First-principles data

Task: estimate the DFT-PBE result for a (001) surface slab of TiC (thickness: approx. 11 Å).
Answer: electronic density of states near the Fermi level (within about 0.2 eV) 0.158 states/eV per atom

Q: What does PBE+D3(BJ) give for a sheet of W3MoSTe7 (space group Pm) (2 layers)?
A: The electronic density of states near the Fermi level (within about 0.2 eV) is 0.275 states/eV per atom.

Q: What does DFT-r2SCAN give for a (10-10) surface slab of CrFe₂ (~10 Å thick ({211} of the parent cubic lattice)) (remark: doubtful)?
A: The electronic density of states near the Fermi level (within about 0.2 eV) is 0.835 states/eV per atom, the spin polarization P close to the Fermi level is 9.57 % and the highest spin magnetic moment among all atomic sites is 2.716 Bohr magnetons.

Task: estimate the PBEsol+SOC result for the (10-10) facet of Re₂C (space group P6₃/mmc, No. 194) (film thickness 5.0 Å).
Answer: electronic density of states near the Fermi level (within about 0.2 eV) 0.666 states/eV per atom

Q: What does DFT-PBE give for the (001) facet of cubic NiO (film thickness 12.6 Å) (remark: not the ground state)?
A: The electronic density of states near the Fermi level (within about 0.2 eV) is 0.756 states/eV per atom, the spin polarization P close to the Fermi level is -8.78 % and the highest spin magnetic moment among all atomic sites is 1.373 Bohr magnetons.

Q: What does PBE+D3(BJ) give for a 2D slab of NbSn₂S₄Se₂ (space group Cm, No. 8) (2-layer stack)?
A: The electronic density of states near the Fermi level (within about 0.2 eV) is 0.222 states/eV per atom.

Task: estimate the DFT (LDA) result for the (101) facet of NbNiSi (space group P4₂/mmc, No. 131) (film thickness 13.2 Å).
Answer: electronic density of states near the Fermi level (within about 0.2 eV) 0.933 states/eV per atom

Q: What does DFT (LDA) give for the (100) facet of WGeSi (space group I4mm, No. 107) (film thickness 8.1 Å)?
A: The electronic density of states near the Fermi level (within about 0.2 eV) is 0.542 states/eV per atom.